Q: What does PBEsol give for Ba2Mn2Sb2O in P6_3/mmc (+2% biaxial strain in the (0001) plane, other dimensions held)?
A: The mean nearest-neighbour distance is 2.549 angstrom, the shortest center-to-vertex distance in the Ba coordination polyhedron is 2.736 angstrom and the longest Ba bond length in the first coordination shell is 3.544 angstrom.

Task: estimate the HSE03 result for TiOSe in F-43m.
Answer: theoretical band gap Eg 0.80 eV

Q: What does rSCAN give for MnFePt2 in Pmmm (remark: not the ground state)?
A: The D(E) averaged from about 0.2 eV below to about 0.2 eV above EF is 0.466 states/eV per atom, the average electron speed at the Fermi level is 5.626 10⁵ m/s, the spin polarization around the Fermi energy is -50.73 % and the maximum spin magnetic moment on a single atom is 4.102 Bohr magnetons.

Q: What does PBE0@PBE give for an ultrathin sheet of ordered In0.5Ga0.5Se0.5Te0.5 (+1.2% biaxial strain in its plane) (remark: doubtful)?
A: The E_vac − E_CBM is 3.93 eV.